Relaxed structures from a DFT study of OH adsorbed on Si-terminated Mo3Si(110) precovered with 11.8 O per nm²

They can include metastable forms and reference structures, such as a clean host or a free molecule. Learned potentials proposed many of the starting structures, and made any amorphous part.

A slab (HMo48O17Si24), relaxed in rev-vdW-DF2 with the first 32 atoms held:
90
Lattice="11.9807 0 0 -3.9936 11.2955 0 0 0 22.5" pbc="T T F"
Si 5.99 0 6
Si 9.984 1.412 6
Si 1.997 2.824 6
Si 5.99 4.236 6
Si -1.997 5.648 6
Si 1.997 7.06 6
Si 5.99 8.472 6
Si -1.997 9.884 6
Mo 0.499 0.706 6.865
Mo 3.494 0.706 6.865
Mo -0.499 3.53 6.865
Mo 8.486 3.53 6.865
Mo 4.493 6.354 6.865
Mo 7.488 6.354 6.865
Mo 0.499 9.178 6.865
Mo 3.494 9.178 6.865
Mo 7.987 0.706 7.729
Mo 5.99 2.118 7.729
Mo 3.994 3.53 7.729
Mo 1.997 4.942 7.729
Mo 0 6.354 7.729
Mo -1.997 7.766 7.729
Mo 7.987 9.178 7.729
Mo 5.99 10.589 7.729
Mo 1.498 2.118 8.594
Mo 10.483 2.118 8.594
Mo 6.489 4.942 8.594
Mo 9.485 4.942 8.594
Mo 2.496 7.766 8.594
Mo 5.491 7.766 8.594
Mo -1.498 10.589 8.594
Mo 1.498 10.589 8.594
Si 0.042 4.227 9.421
Si 0.029 0.023 9.492
Si 3.953 1.434 9.478
Si 7.945 2.816 9.461
Si 3.998 5.661 9.461
Si 7.98 7.058 9.482
Si 0.012 8.441 9.468
Si 3.991 9.888 9.501
Mo 9.414 0.679 10.347
Mo 6.462 0.797 10.349
Mo 5.43 3.518 10.296
Mo 2.518 3.576 10.323
Mo 1.457 6.309 10.304
Mo -1.475 6.394 10.332
Mo 6.512 9.244 10.342
Mo -2.522 9.121 10.37
Mo 10.035 3.539 10.961
Mo -0.026 10.554 11.027
Mo -0.054 2.107 11.246
Mo 8.072 4.892 11.193
Mo 6.031 6.302 11.183
Mo 4.006 7.698 11.193
Mo 2.032 9.259 11.193
Mo 2.002 0.63 11.356
Mo 4.516 2.117 12.132
Mo 0.423 4.941 12.062
Mo 8.513 7.594 12.114
Mo 7.453 10.694 12.13
Mo 7.396 2.097 12.157
Mo 3.556 4.976 12.158
Mo -0.568 7.554 12.227
Mo 4.437 10.632 12.151
Si 1.887 2.96 12.731
Si 6.077 4.196 12.733
Si 1.856 7.206 12.702
Si 5.93 8.572 12.706
O 11.213 1.329 13.085
O 8.682 5.694 13.111
O 2.776 1.686 13.242
Si 9.997 4.698 13.242
O 3.411 6.842 13.195
O 6.677 7.207 13.21
Si -1.329 9.957 13.23
O 2.587 10.009 13.194
O -2.684 10.93 13.156
Si 1.214 10.953 13.26
O 8.6 1.098 13.479
O 5.745 1.199 13.569
O 4.668 3.845 13.566
O 1.968 4.379 13.581
O -0.753 5.765 13.604
O -1.94 8.44 13.578
O 6.007 9.952 13.631
Si 9.99 1.767 14.117
O -0.054 10.413 14.239
O 9.876 3.411 14.283
O 10.255 1.199 15.612
H 10.233 0.233 15.708

A slab (HMo48O17Si24), relaxed in rev-vdW-DF2 with the first 32 atoms held:
90
Lattice="11.9807 0 0 -3.9936 11.2955 0 0 0 22.5" pbc="T T F"
Si 5.99 0 6
Si 9.984 1.412 6
Si 1.997 2.824 6
Si 5.99 4.236 6
Si -1.997 5.648 6
Si 1.997 7.06 6
Si 5.99 8.472 6
Si -1.997 9.884 6
Mo 0.499 0.706 6.865
Mo 3.494 0.706 6.865
Mo -0.499 3.53 6.865
Mo 8.486 3.53 6.865
Mo 4.493 6.354 6.865
Mo 7.488 6.354 6.865
Mo 0.499 9.178 6.865
Mo 3.494 9.178 6.865
Mo 7.987 0.706 7.729
Mo 5.99 2.118 7.729
Mo 3.994 3.53 7.729
Mo 1.997 4.942 7.729
Mo 0 6.354 7.729
Mo -1.997 7.766 7.729
Mo 7.987 9.178 7.729
Mo 5.99 10.589 7.729
Mo 1.498 2.118 8.594
Mo 10.483 2.118 8.594
Mo 6.489 4.942 8.594
Mo 9.485 4.942 8.594
Mo 2.496 7.766 8.594
Mo 5.491 7.766 8.594
Mo -1.498 10.589 8.594
Mo 1.498 10.589 8.594
Si 0.042 4.221 9.433
Si 0.034 0.011 9.497
Si 3.951 1.45 9.457
Si 7.953 2.818 9.473
Si 4 5.641 9.459
Si 7.976 7.058 9.495
Si 0.006 8.442 9.459
Si 3.98 9.896 9.488
Mo 9.412 0.674 10.344
Mo 6.478 0.774 10.328
Mo 5.451 3.511 10.349
Mo 1.467 6.321 10.26
Mo -1.437 6.393 10.335
Mo 6.505 9.237 10.344
Mo 2.522 3.587 10.354
Mo -2.514 9.118 10.371
Mo 10.037 3.498 11.007
Mo 0.036 10.575 10.978
Mo 4.015 7.716 11.125
Mo 0.023 2.06 11.228
Mo 8.089 4.92 11.154
Mo 5.997 6.286 11.236
Mo 2.009 9.222 11.213
Mo 2.057 0.531 11.379
Mo 4.504 2.021 12.104
Mo 0.473 4.985 12.065
Mo 8.508 7.588 12.085
Mo 7.453 10.651 12.12
Mo 7.441 2.056 12.184
Mo 3.407 4.997 12.208
Mo -0.483 7.57 12.193
Mo 4.477 10.69 12.177
Si 1.874 2.865 12.744
Si 2.049 7.114 12.674
Si 5.815 8.491 12.745
Si 5.955 4.266 12.82
O 8.723 5.703 13.064
O -2.597 10.8 13.073
O 11.377 1.234 13.16
O 2.781 1.593 13.241
Si 9.981 2.134 13.216
O 6.722 7.207 13.223
O 2.605 10.014 13.186
Si 1.2 10.897 13.236
Si 10.059 4.757 13.27
O 8.718 1.082 13.543
O 4.524 3.817 13.53
O -1.877 8.363 13.514
O 5.703 1.157 13.553
O 7.189 3.551 13.584
O 1.871 4.256 13.626
O -0.693 5.829 13.599
O 6.004 9.897 13.606
Si -1.654 9.902 14.106
O -0.051 10.327 14.182
O 10.048 3.43 14.287
O -2.171 10.037 15.637
H -3.097 9.837 15.843

A slab (HMo48O17Si24), relaxed in rev-vdW-DF2 with the first 32 atoms held:
90
Lattice="11.9807 0 0 -3.9936 11.2955 0 0 0 22.5" pbc="T T F"
Si 5.99 0 6
Si 9.984 1.412 6
Si 1.997 2.824 6
Si 5.99 4.236 6
Si -1.997 5.648 6
Si 1.997 7.06 6
Si 5.99 8.472 6
Si -1.997 9.884 6
Mo 0.499 0.706 6.865
Mo 3.494 0.706 6.865
Mo -0.499 3.53 6.865
Mo 8.486 3.53 6.865
Mo 4.493 6.354 6.865
Mo 7.488 6.354 6.865
Mo 0.499 9.178 6.865
Mo 3.494 9.178 6.865
Mo 7.987 0.706 7.729
Mo 5.99 2.118 7.729
Mo 3.994 3.53 7.729
Mo 1.997 4.942 7.729
Mo 0 6.354 7.729
Mo -1.997 7.766 7.729
Mo 7.987 9.178 7.729
Mo 5.99 10.589 7.729
Mo 1.498 2.118 8.594
Mo 10.483 2.118 8.594
Mo 6.489 4.942 8.594
Mo 9.485 4.942 8.594
Mo 2.496 7.766 8.594
Mo 5.491 7.766 8.594
Mo -1.498 10.589 8.594
Mo 1.498 10.589 8.594
Si 0.034 4.224 9.431
Si 0.038 0.012 9.497
Si 3.952 1.446 9.46
Si 7.952 2.826 9.458
Si 4 5.66 9.461
Si 7.994 7.066 9.486
Si 0.005 8.434 9.474
Si 3.993 9.877 9.496
Mo 9.419 0.664 10.347
Mo 6.482 0.797 10.34
Mo 5.434 3.517 10.296
Mo 2.522 3.576 10.32
Mo 1.462 6.308 10.305
Mo -1.467 6.379 10.334
Mo 6.516 9.233 10.341
Mo -2.505 9.13 10.384
Mo 10.02 3.49 11.009
Mo 0.024 10.6 10.979
Mo 0.021 2.064 11.228
Mo 8.06 4.899 11.196
Mo 6.039 6.296 11.178
Mo 4.011 7.691 11.193
Mo 2.025 9.264 11.184
Mo 2.061 0.565 11.397
Mo 4.52 2.113 12.135
Mo 0.434 4.935 12.052
Mo 8.526 7.587 12.119
Mo 7.482 10.66 12.136
Mo 7.375 2.069 12.176
Mo 3.56 4.971 12.159
Mo -0.554 7.579 12.202
Mo 4.471 10.62 12.162
Si 1.914 2.938 12.721
Si 6.075 4.191 12.737
Si 1.863 7.216 12.701
Si 5.939 8.542 12.708
O 8.702 5.682 13.111
O -2.578 10.847 13.097
O 11.349 1.238 13.16
Si 9.937 2.115 13.18
O 3.415 6.839 13.196
O 6.688 7.18 13.212
O 2.609 9.998 13.189
Si 1.211 10.91 13.218
O 2.786 1.664 13.27
Si 10.046 4.742 13.275
O 8.653 1.082 13.501
O 5.745 1.164 13.547
O 4.671 3.851 13.58
O 1.954 4.359 13.571
O -0.706 5.794 13.624
O -1.895 8.392 13.567
O 6.018 9.927 13.614
Si -1.648 9.93 14.127
O -0.041 10.377 14.193
O 9.945 3.402 14.274
O -2.266 9.975 15.628
H -2.083 10.75 16.181

A slab (HMo48O17Si24), relaxed in rev-vdW-DF2 with the first 32 atoms held:
90
Lattice="11.9807 0 0 -3.9936 11.2955 0 0 0 22.5" pbc="T T F"
Si 5.99 0 6
Si 9.984 1.412 6
Si 1.997 2.824 6
Si 5.99 4.236 6
Si -1.997 5.648 6
Si 1.997 7.06 6
Si 5.99 8.472 6
Si -1.997 9.884 6
Mo 0.499 0.706 6.865
Mo 3.494 0.706 6.865
Mo -0.499 3.53 6.865
Mo 8.486 3.53 6.865
Mo 4.493 6.354 6.865
Mo 7.488 6.354 6.865
Mo 0.499 9.178 6.865
Mo 3.494 9.178 6.865
Mo 7.987 0.706 7.729
Mo 5.99 2.118 7.729
Mo 3.994 3.53 7.729
Mo 1.997 4.942 7.729
Mo 0 6.354 7.729
Mo -1.997 7.766 7.729
Mo 7.987 9.178 7.729
Mo 5.99 10.589 7.729
Mo 1.498 2.118 8.594
Mo 10.483 2.118 8.594
Mo 6.489 4.942 8.594
Mo 9.485 4.942 8.594
Mo 2.496 7.766 8.594
Mo 5.491 7.766 8.594
Mo -1.498 10.589 8.594
Mo 1.498 10.589 8.594
Si 0.038 4.237 9.432
Si 0.026 0.021 9.483
Si 3.956 1.435 9.475
Si 7.947 2.827 9.453
Si 3.994 5.667 9.461
Si 7.984 7.067 9.466
Si 0.014 8.439 9.467
Si 3.998 9.887 9.482
Mo 9.416 0.67 10.346
Mo 6.469 0.796 10.337
Mo 5.439 3.522 10.294
Mo 2.524 3.577 10.314
Mo -1.485 6.402 10.331
Mo 6.52 9.247 10.341
Mo 1.458 6.328 10.386
Mo -2.528 9.138 10.367
Mo 9.996 3.495 11.002
Mo -0.012 10.548 11.032
Mo -0.005 2.089 11.218
Mo 8.064 4.916 11.195
Mo 6.062 6.304 11.173
Mo 4.053 7.731 11.159
Mo 2.059 9.253 11.165
Mo 2.025 0.633 11.347
Mo 0.389 4.867 12.022
Mo 4.518 2.118 12.127
Mo 3.604 4.976 12.128
Mo 8.535 7.621 12.126
Mo 7.479 10.682 12.14
Mo 7.371 2.073 12.164
Mo -0.603 7.692 12.175
Mo 4.459 10.63 12.156
Si 1.916 2.988 12.721
Si 6.086 4.195 12.741
Si 1.981 7.216 12.732
Si 5.945 8.567 12.704
O 11.322 1.268 13.143
O 8.71 5.709 13.113
O -2.654 10.932 13.148
O 2.777 1.705 13.248
Si 9.905 2.128 13.184
O 3.526 6.83 13.174
O 6.696 7.205 13.202
O 2.594 9.985 13.189
Si 10.036 4.746 13.255
Si -1.305 9.976 13.266
Si 1.232 10.944 13.251
O 8.633 1.086 13.507
O 5.78 1.196 13.539
O 4.671 3.844 13.566
O 1.946 4.42 13.559
O -0.691 5.779 13.597
O -1.937 8.45 13.602
O 6.008 9.949 13.612
O 1.005 7.628 14.02
O 9.925 3.419 14.271
O -0.039 10.463 14.259
H 0.577 6.881 14.503

A slab (HMo48O17Si24), relaxed in rev-vdW-DF2 with the first 32 atoms held:
90
Lattice="11.9807 0 0 -3.9936 11.2955 0 0 0 22.5" pbc="T T F"
Si 5.99 0 6
Si 9.984 1.412 6
Si 1.997 2.824 6
Si 5.99 4.236 6
Si -1.997 5.648 6
Si 1.997 7.06 6
Si 5.99 8.472 6
Si -1.997 9.884 6
Mo 0.499 0.706 6.865
Mo 3.494 0.706 6.865
Mo -0.499 3.53 6.865
Mo 8.486 3.53 6.865
Mo 4.493 6.354 6.865
Mo 7.488 6.354 6.865
Mo 0.499 9.178 6.865
Mo 3.494 9.178 6.865
Mo 7.987 0.706 7.729
Mo 5.99 2.118 7.729
Mo 3.994 3.53 7.729
Mo 1.997 4.942 7.729
Mo 0 6.354 7.729
Mo -1.997 7.766 7.729
Mo 7.987 9.178 7.729
Mo 5.99 10.589 7.729
Mo 1.498 2.118 8.594
Mo 10.483 2.118 8.594
Mo 6.489 4.942 8.594
Mo 9.485 4.942 8.594
Mo 2.496 7.766 8.594
Mo 5.491 7.766 8.594
Mo -1.498 10.589 8.594
Mo 1.498 10.589 8.594
Si 0.03 4.226 9.433
Si 0.033 0.022 9.499
Si 3.962 1.435 9.467
Si 7.941 2.824 9.467
Si 3.997 5.664 9.464
Si 7.979 7.064 9.478
Si 0.023 8.432 9.465
Si 3.985 9.881 9.493
Mo 9.413 0.669 10.343
Mo 6.465 0.789 10.344
Mo 5.425 3.525 10.295
Mo 2.516 3.576 10.324
Mo 1.458 6.307 10.3
Mo -1.479 6.389 10.329
Mo 6.519 9.246 10.346
Mo -2.528 9.12 10.368
Mo 10.002 3.501 11.01
Mo -0.025 10.523 10.996
Mo -0.01 2.092 11.231
Mo 8.048 4.918 11.191
Mo 6.026 6.312 11.177
Mo 3.986 7.716 11.187
Mo 2.022 9.303 11.227
Mo 2.057 0.605 11.356
Mo 4.508 2.092 12.118
Mo 0.433 4.939 12.052
Mo 8.516 7.614 12.123
Mo 7.482 10.679 12.146
Mo 7.365 2.092 12.165
Mo 3.554 4.979 12.155
Mo -0.561 7.579 12.207
Mo 4.454 10.642 12.154
Si 1.893 2.95 12.732
Si 6.062 4.205 12.731
Si 1.856 7.207 12.694
Si 5.917 8.564 12.702
O 8.685 5.709 13.112
O 2.54 10.072 13.138
O -2.638 10.918 13.14
O 11.315 1.263 13.153
Si 9.904 2.138 13.186
O 3.407 6.84 13.194
O 6.67 7.203 13.204
Si -1.259 9.98 13.218
O 2.794 1.692 13.258
Si 10.028 4.765 13.263
O 8.626 1.097 13.519
O 5.757 1.234 13.52
O 4.662 3.86 13.571
O 1.955 4.379 13.572
O -0.723 5.821 13.607
O -1.885 8.468 13.578
O 6.004 9.947 13.612
Si 1.565 10.993 14.126
O -0.008 10.458 14.209
O 9.922 3.43 14.273
O 2.083 10.91 15.664
H 6.945 0.003 15.856
